r²SCAN+rVV10 run on α-PbO2-type TiO2 with 1 Lu for Ti and 1 F for O in 16 formula units, lowest arrangement found, stress-free, space group P1 (remark: not checked against measurements; the α-PbO2-type cell's phonons weren't tested) finished: mean bond length of Ti = 1.939 Å, effective coordination number of Ti = 5.5, mean bond length of Lu = 2.128 Å, effective coordination number of Lu = 5.9